Computed values

rev-vdW-DF2 predicts that the reaction MoO2F2* → MoO2F* + F* on Mo(110) (remark: this method missed its lab check; the saddle has no imaginary mode on a rigid slab; it probably has a faster way to split) has an activation barrier from the adsorbed reactant of 0.45 eV and an energy of the transition state relative to the gas-phase reactant of -3.60 eV. r2SCAN+rVV10//rev-vdW-DF2 gives splitting of BHOC(CH₃)(CHC(CH₃)(O))* on Ru(101̄5) into co-product adsorbates acetylacetonate (acac*) and BH* (acac: acetylacetonate) (remark: the same calculation in rev-vdW-DF2 missed its lab check) an activation barrier from the adsorbed reactant of 0.58 eV.